First-principles data

At the PBEsol, with the gap widened to HSE06's level, Ga3AlO6 (R3) (carriers: electrons) shows an electronic permittivity with the gap widened to HSE06's of 3.7 and a static permittivity with the gap widened to HSE06's of 13.4.